First-principles data

amorphous InGaZnO4 of low density (5.53 g/cm³), O atom (bonded to 2 In, 1 Ga and 1 Zn at 1.87 to 2.53 Å), defect-free, quenched sample 4 by HSE06 on r2SCAN geometries (remark: such values missed their lab check; a learned potential made the glass) => nuclear quadrupole coupling constant C_Q of ¹⁷O 4.02 MHz